DFT results

- Nb2S9 [#2], (10-1) surface plane, S-terminated, with S, S, S, S, S and 2 S beneath, from the bulk band edges: DFT-HSE06 EA 3.58 eV
- Sr2FeTaO6 [#14], (010) surface plane, terminated by 2 O, with Sr2FeTaO2 beneath, from the bulk band edges: r²SCAN+U EA 3.86 eV
- MgCdTe2 [#38], (001) surface plane, terminated by half a plane of Mg, with Te beneath, from the bulk band edges: r²SCAN+rVV10 EA 4.30 eV
- RuSbAs [Pmn21], (100) surface, ending in RuSbAs over RuSbAs, from the bulk band edges: DFT-r2SCAN EA 4.30 eV